Simulation summary

Fe3RuPt4 in I4/mmm was studied in DFT (r2SCAN) (remark: not the ground state), where its net spin moment equals 1.47 Bohr magnetons per atom. Within LDA (VWN), CaZrCu2 in P4/mmm (remark: doubtful) is found to have an average electron speed at the Fermi level of 2.844 10⁵ m/s. CaMgRh2N2 in P4/mmm was studied in HSEsol, where its calculated bandgap energy equals 0.00 eV. Within DFT (r2SCAN), TaC in P-62m is found to have an a-axis length of 5.295 angstrom, a c-axis length of 2.995 angstrom, a mass density of 13.22 g/cm³, a mean nearest-neighbor separation of 2.162 angstrom and an average nearest-neighbor distance around Ta (CN = 3) of 2.180 angstrom. Measurements on TaC (NaCl type, Fm-3m) find a density of 14.65 g/cm³ (X-ray).